1. amorphous Ga-Zn oxide (Ga:Zn = 1:2), Ga atom (neighbours O at 1.81, 1.84, 1.84 and 1.89 Å; nearest metal Zn at 2.74 Å), defect-free, quenched sample 4: HSE06 ΔSCF on r2SCAN geometries (remark: not checked against measurements; a learned potential made the glass) core-level Ga 2p binding-energy shift (relative to its element's mean in the defect-free film) -0.12 eV
2. ordered In0.25Al0.75As (P-43m), point defect Pd_Al, chemically ordered alloy: HSE06 distance from the Pd atom to its nearest neighbour, As (charge +1) 2.45 Å, displacement of the Pd atom from the lattice site (charge +1) 0.08 Å, distance from the Pd atom to its nearest neighbour, As (charge 0) 2.44 Å, displacement of the Pd atom from the lattice site (charge 0) 0.16 Å, distance from the Pd atom to its nearest neighbour, As (charge -1) 2.48 Å, displacement of the Pd atom from the lattice site (charge -1) 0.05 Å
3. 3C-SiC (F-43m), Al_Si–C_Si complex, 3C polytype, charge -1, Cs symmetry, local vibrational mode: the highest of 4, mostly of atoms other than the defect's C, in a phonon gap: r2SCAN (remark: its lab check passed, but had no case like this) harmonic wavenumber 714 cm-1
4. bare Nb(110) following bromine adsorption, 1.1 × 10¹⁴ cm⁻² Br added, surface area of 0.92 nm² per cell: r2SCAN+rVV10 (remark: from a provisional projection) mean Br-Nb ICOHP (added Br bonded to 4 Nb) -1.66 eV, mean Br-Nb bond order ICOBI (added Br bonded to 4 Nb) 0.26
5. amorphous HfO2 loaded with 0.8 nm⁻² HCl, starting from the bare surface, recoil ejection of HfCl from the surface, HfCl with 5 Hf-O bonds to the surface given a translational kick straight out along the normal, its Hf starting 2.21 Å under the highest atom, in a 1.19 nm² cell at 0 K: HSE06 on r2SCAN geometries (remark: not checked against measurements; a learned potential made the glass) frozen-atom removal energy (to take neutral HfCl far away with every atom frozen) 19.62 eV
6. h-BN (P63/mmc), B_N–B_N complex, at the measured lattice, charge -1, spin 1/2, about Cs symmetry, nucleus: B with 1 N at 1.38 Å and 2 B at 1.56 Å, 1.56 Å from the atom with the most spin: HSE06 quadrupole coupling eQVzz/h of ¹¹B -3.46 MHz, field-gradient asymmetry η 0.26, net spin on the atom (in its Voronoi cell) 0.027 electrons, net s spin on the atom (in its PAW sphere) -0.002 electrons, net p spin on the atom (in its PAW sphere) 0.015 electrons
7. hydroxylated α-cristobalite SiO2(101) (single silanols, 4.9 OH/nm²), band of the skeletal bend at N bonded to two C and Sn (mixed with the Sn-N stretch of N bonded to two C and Sn; skeletal bend at Sn bonded to three N and O; one mode per cell) at the reacting site after the step O-SiMe3* + Sn(NMe2)4 → O-Sn(NMe2)3* + SiMe3(NMe2) (earlier: SiMe3(NMe2) binds at O-H and loses NMe2 as HNMe2), in-plane cell area of 1.6 nm²: r2SCAN+rVV10 (remark: not checked against measurements; the product may have lower forms) infrared intensity (per cell, field normal to the surface) 0.0 km/mol
8. amorphous Mo36Si54N10, melt-quenched: PBEsol (remark: a learned potential made the glass) density of states at the Fermi level 0.43 states/(eV atom)
9. corundum (Al2O3), La_Al–La_Al complex, charge +1, spin 1/2, about C1 symmetry, nucleus: La with 10 O at 2.11 to 3.05 Å, part of the defect, 2.64 Å from the atom with the most spin: r2SCAN on HSE06 geometries (remark: the isotropic part lacks core polarization) isotropic ¹³⁹La hyperfine coupling a -18.1 MHz, axial ¹³⁹La hyperfine coupling b (A∥ = a + 2b) 7.79 MHz
10. P21/c HfO2 with N substituting on 3.12% of anion sites, charge-balanced by O vacancies at 1.56% site concentration, constrained to polar-phase (001) (ε_biaxial = -2%), own most stable orientation, Hf32O61N2 per cell: PBEsol (remark: not checked against measurements) energy relative to the polar Pca21 film -54.0 meV per formula unit
11. AlSb (aluminum antimonide) (F-43m), Sb on Al's site at the Sb core of the 30° Shockley partial, Burgers vector 1/6⟨112⟩, line along ⟨110⟩, glide plane (111), core structure: glide set, with its core atoms paired along the line, one defect per 17.5 Å of line: HSE06 on r2SCAN geometries (remark: the same calculation in r2SCAN missed its lab check in Si; includes the potential of a charged line, which depends on the cell) binding energy to the dislocation (positive if they attract, Fermi level at mid-gap, charge -2 at the core and +1 in the bulk) 0.85 eV, binding energy to the dislocation (positive if they attract, charge +2) -0.09 eV, binding energy to the dislocation (positive if they attract, charge +1) 0.19 eV, binding energy to the dislocation (positive if they attract, charge -2) 2.53 eV
12. aqueous cleavage of the Ge-H bond of Ge(GeH3)3-H (a cluster model of germanium) by HF with H3O⁺, microsolvated by 3 additional H2O, c(preassociated etchant) = 1 mol/L, direct path without an adduct: PBE0-D3(BJ)/SMD//B3LYP-D4 (remark: this method missed its lab check; the change with temperature is unreliable; ωB97M-V's barriers for Ge and SiGe are far above those from measured etch rates) log10 of the Eyring rate per bond in s⁻¹ (80 °C, 1 mol/L of preassociated etchant) -8.0